Calculated properties

Hf2CuC (space group P6_3/mmc) was studied in AM05, where its formation energy equals -0.45 eV atom⁻¹.
Within PET-OMAD-S (machine-learned potential), InAl3SbAs3 (space group P3m1) is found to have a formation energy of -0.26 eV atom⁻¹.
Within AM05, TiRh2Sn (space group I4/mmm) is found to have a formation energy of -0.76 eV atom⁻¹.
Within rSCAN, Ta5NbC6 (space group P-62m) (remark: doubtful: it includes the strain energy of another functional's geometry) is found to have a formation energy of -0.25 eV atom⁻¹.
MgHgZn2S4 (space group I-42m) was studied in DFT-PBEsol, where its formation energy equals -0.81 eV atom⁻¹.
Within DFT-PBEsol, ordered Cd0.5Hg0.5S (space group I-42d) is found to have a formation energy of -0.42 eV atom⁻¹.
Within DFT-r2SCAN, InGa2NSb2 (space group Cm) is found to have a formation energy of -0.02 eV atom⁻¹.
ordered Ta0.5Nb0.5P (space group Pmm2) was studied in DFT-HSE06, where its formation energy equals -1.15 eV atom⁻¹.
Within DFT-r2SCAN, In3P2As (space group C222) is found to have a formation energy of -0.38 eV atom⁻¹.
Ti5Si (space group Cmmm) was studied in DFT (LDA) (remark: doubtful: it includes the strain energy of another functional's geometry), where its formation energy equals -0.29 eV atom⁻¹.
MoB3 (space group R-3m) was studied in DFT-r2SCAN, where its formation energy equals -0.34 eV atom⁻¹.
AgBS2 (space group I-42d) was studied in rMS-RPBEl, where its formation energy equals -0.16 eV atom⁻¹.
BaSc2As2 (space group I4/mmm) was studied in optB86b-vdW, where its formation energy equals -1.11 eV atom⁻¹.
ScNbO4 (space group I4_1/a) was studied in SevenNet-l3i5 (machine-learned potential), where its formation energy equals -2.96 eV atom⁻¹.
ordered AlAs0.75Sb0.25 (space group P3m1) was studied in SG4, where its formation energy equals -0.24 eV atom⁻¹.
SrCaBr4 (space group Cmmm) was studied in DFT-r2SCAN, where its formation energy equals -2.46 eV atom⁻¹.